First-principles data

reaction RuO(cymene)* → Ru(cymene)* + O* on Ru(10-15), cymene: p-cymene
functional: optB88-vdW//rev-vdW-DF2
remark: the same calculation in rev-vdW-DF2 missed its lab check; a bond is so stretched that an adsorbate may be little more than its pieces; the barrier may be far too high, as the path may not begin at the reactant's lowest pose
activation barrier relative to the adsorbed reactant: 0.43 eV

gas-phase dissociative electron attachment e⁻ + Mo(CO)3(CNMe) → Mo(CO)3 + CNMe⁻ (as loosely held pieces), CNMe: methyl isocyanide
functional: ωB97M-V//ωB97X-D3(BJ)
remark: not checked against measurements
E_th (thermochemical, 0 K): 1.89 eV

free pair of neutral xenon and thallium atoms, state: lowest found, energy reference: free atoms
functional: scalar-relativistic ωB97M-V
remark: not checked against measurements; lacks spin-orbit coupling, which matters here
pair potential V(r) at r = 2 Å: 9.750 eV
pair potential V(r) at r = 2.2 Å: 5.107 eV
pair potential V(r) at r = 2.4 Å: 2.656 eV
pair potential V(r) at r = 2.6 Å: 1.343 eV
pair potential V(r) at r = 2.8 Å: 0.640 eV
pair potential V(r) at r = 3 Å: 0.270 eV

bare Ag(111) slab, recoil ejection of Ag from the surface, kick along the outward normal to the Ag atom, which has 9 Ag-Ag bonds to the surface and is outermost, 0.86 nm² cell at 0 K
functional: r2SCAN+rVV10 on r2SCAN geometries
remark: the same calculation in r2SCAN missed its lab check on differences between elements' cohesive energies
unrelaxed removal energy of neutral Ag (all atoms fixed): 3.81 eV